PdPt4Ag4 in #139 was studied in MACE-MPA-0 (machine-learned potential), where its elastic constant C44 equals 64.26 GPa, its highest zone-centre vibration of the computed cell equals 160.8 cm⁻¹, its energy of mixing from Pd5Ag4 and Pt5Ag4 in the I4/mmm structure equals 7.621 meV/atom, its Poisson's ratio (Hill average) equals 0.359, its longitudinal speed of sound in a polycrystal equals 3.703 km/s and its transverse speed of sound in a polycrystal equals 1.735 km/s.

ZrWSe3Te in #156 was studied in rVV10, where its elastic constant C44 equals 16.65 GPa and its Poisson's ratio (Hill average) equals 0.225.